DFT results

crystal & symmetry & observed & theory & result \\
\hline
Al4SiC4 & P63mc & density = 3.03 g/cm³ (hexagonal) & r²SCAN & density 3.03 g/cm³; energy above competing phases 51 meV/atom; cohesive energy 5.69 eV/atom \\
ScMn$_{6}$Si$_{6}$ & #191 & - & r²SCAN & density 5.35 g/cm³; energy above competing phases 2 meV/atom; cohesive energy 4.38 eV/atom; states at Fermi level 0.21 per eV per atom \\
RbB$_{6}$ & #221 & - & r²SCAN & density 3.22 g/cm³; energy above competing phases -9 meV/atom; cohesive energy 5.42 eV/atom; states at Fermi level 0.19 per eV per atom \\
AgBiP$_{2}$Se$_{6}$ & #148 & - & r²SCAN+rVV10 & density 5.52 g/cm³; energy above competing phases -17 meV/atom; cohesive energy 3.14 eV/atom \\